Pb2SiC (space group No. 160), under 0.5 GPa / HSE06 / DOS near EF (about ±0.2 eV) 0.230 states/eV per atom
Sr2HfSnSe6 (space group No. 99) / LDA / DOS near EF (about ±0.2 eV) 0.420 states/eV per atom
WC (space group No. 194) / r2SCAN / DOS near EF (about ±0.2 eV) 0.276 states/eV per atom / polycrystalline shear modulus in the Voigt-Reuss-Hill approximation 252.8 GPa / E_VRH 624.6 GPa / relative energy E_rel vs. the WC-type polymorph 236.2 meV atom⁻¹ / isotropic Poisson ratio (VRH) 0.235 / longitudinal acoustic velocity (polycrystalline average) 6.879 km s⁻¹ [experimental value: WC (P-6m2): shear modulus = 262 GPa (298 K), Young's modulus = 710 GPa, longitudinal speed of sound = 7.04 km/s (ceramic, hot-pressed, 2.8 wt% W2C, about 1% porosity); WC (hexagonal, P-6m2): Poisson's ratio = 0.22]
NbSn2S6 (space group No. 12), under uniaxial strain of -1.5% in the [001] direction / HSE06+D3(BJ) / DOS near EF (about ±0.2 eV) 0.116 states/eV per atom
CoAg3Cu4 (space group No. 25) / PBEsol / DOS near EF (about ±0.2 eV) 0.666 states/eV per atom / spin polarization P close to the Fermi level -62.03 % / largest atomic spin magnetic moment 1.346 μ_B
PdSe2 (space group No. 58), lattice parameters set to NiSe2 values / r2SCAN / DOS near EF (about ±0.2 eV) 0.519 states/eV per atom
Sr2HfNbS6 (space group No. 123) / MN15-L / DOS near EF (about ±0.2 eV) 0.224 states/eV per atom
Fe5GaSn2 (space group No. 139) / PBEsol / DOS near EF (about ±0.2 eV) 1.240 states/eV per atom / spin polarization P close to the Fermi level -54.84 % / largest atomic spin magnetic moment 2.539 μ_B / local orbital moment on the most magnetic species 0.043 μ_B / polycrystalline shear modulus in the Voigt-Reuss-Hill approximation 55.60 GPa / E_VRH 149.0 GPa
L12 Pt3In, under uniaxial strain of -1.6% in the [110] direction / HSE06 / DOS near EF (about ±0.2 eV) 0.521 states/eV per atom / mean Fermi speed 5.647 10⁵ m/s
Al3BN3Sb (space group No. 38) / PBEsol / DOS near EF (about ±0.2 eV) 0.151 states/eV per atom
Ti3PbO (space group No. 63), lattice parameters set to Zr3PbO values / PBEsol / DOS near EF (about ±0.2 eV) 1.123 states/eV per atom
MoReS4, sheet / LDA / DOS near EF (about ±0.2 eV) 0.480 states/eV per atom
2H-NbS2, under uniaxial strain of +0.75% in the [1-100] direction / LDA / DOS near EF (about ±0.2 eV) 0.868 states/eV per atom / E_strain 0.660 meV atom⁻¹ / uniaxial stress σ (positive in tension) 1.348 GPa
TiAsSe4 (space group No. 10) / LDA / DOS near EF (about ±0.2 eV) 0.465 states/eV per atom
Pt3RuNi4 (space group No. 25) / AM05 / DOS near EF (about ±0.2 eV) 1.613 states/eV per atom / spin polarization P close to the Fermi level -40.23 % / largest atomic spin magnetic moment 0.613 μ_B
Sc4PtInAlGa (space group No. 160) / r2SCAN / DOS near EF (about ±0.2 eV) 0.478 states/eV per atom
GdC2 (space group No. 15) / HSE06 / DOS near EF (about ±0.2 eV) 0.222 states/eV per atom / spin polarization P close to the Fermi level -1.88 % / largest atomic spin magnetic moment 6.981 μ_B
IrRh6In (space group P4/mmm), +3% uniaxial strain along [001], other dimensions held / HSE06 / DOS near EF (about ±0.2 eV) 0.606 states/eV per atom
TiPo (space group No. 194) / PBEsol / DOS near EF (about ±0.2 eV) 0.683 states/eV per atom / mean Fermi speed 2.080 10⁵ m/s
PtIn3 (space group No. 139) / vdW-DF-cx / DOS near EF (about ±0.2 eV) 0.436 states/eV per atom / mean Fermi speed 8.995 10⁵ m/s
Hf5In4Al (space group P4/mmm) / r²SCAN+SOC / DOS near EF (about ±0.2 eV) 0.614 states/eV per atom
MnFe3PtNi3 (space group No. 44), biaxially strained by +1% in the (001) plane, cell otherwise fixed / PBEsol / DOS near EF (about ±0.2 eV) 1.003 states/eV per atom / spin polarization P close to the Fermi level -3.98 % / largest atomic spin magnetic moment 2.791 μ_B / E_strain 2.793 meV atom⁻¹ / average in-plane stress (σxx + σyy)/2 (tensile > 0) 3.618 GPa
Nb5MoRu4 (space group No. 123) / vdW-DF3-opt2 / DOS near EF (about ±0.2 eV) 1.104 states/eV per atom
TaMoS2Se2, sheet, +4% uniaxial strain along a shortest lattice vector, other dimensions held / LDA / DOS near EF (about ±0.2 eV) 0.510 states/eV per atom
Co3NiAl4 (space group No. 156) / r2SCAN / DOS near EF (about ±0.2 eV) 0.598 states/eV per atom / spin polarization P close to the Fermi level -40.39 % / largest atomic spin magnetic moment 1.820 μ_B
TaTi4W5 (space group No. 123) / LDA / DOS near EF (about ±0.2 eV) 1.357 states/eV per atom
Mg3Y3PtAgAl (space group P-6) / PBEsol (remark: doubtful) / DOS near EF (about ±0.2 eV) 0.783 states/eV per atom
ZnAl2GeO6 (space group No. 187) / AM05 / DOS near EF (about ±0.2 eV) 0.071 states/eV per atom
HfTi3C3Si (space group No. 160), under uniaxial strain of +0.5% in the [0001] direction / SOGGA / DOS near EF (about ±0.2 eV) 0.299 states/eV per atom
Fe2Si (space group P-3m1), +0.8% uniaxial strain along [0001] / PBEsol / DOS near EF (about ±0.2 eV) 0.594 states/eV per atom / spin polarization P close to the Fermi level 51.46 % / largest atomic spin magnetic moment 2.527 μ_B / magnetocrystalline anisotropy energy E_MCA (positive favors an easy axis) -0.037 meV atom⁻¹ / MAE per unit volume (positive for easy-axis anisotropy) -0.568 MJ/m³ / local orbital moment on the most magnetic species 0.015 μ_B
Sr3Ga (space group No. 123) / r²SCAN+D3(BJ) / DOS near EF (about ±0.2 eV) 0.858 states/eV per atom
TiC (space group No. 194) / r2SCAN / DOS near EF (about ±0.2 eV) 0.238 states/eV per atom / mean Fermi speed 4.438 10⁵ m/s